DFT results

Q: What does LC-ωPBE-D3(BJ)/SMD//B3LYP-D4 give for the aqueous oxidation of the Si-H bond of Si(SiH3)(PH2)(OH)-H (a cluster model of silicon with phosphorus) by H2O2 (pathway other than the lowest located, oxidation via two or more elementary steps, 3 additional waters treated explicitly, 1 molar etchant) (remark: this method missed its lab check)?
A: The Gibbs free energy of activation ΔG‡ at 25 °C for the greatest climb from the reactants or any previously reached minimum is 149.6 kJ mol⁻¹.